Simulation summary

In6Al (space group C2/m), (100) surface, 11.7 Å film by r²SCAN+D3(BJ)-ATM (remark: doubtful: it includes the strain energy of another functional's geometry) → surface formation energy 0.46 J/m^2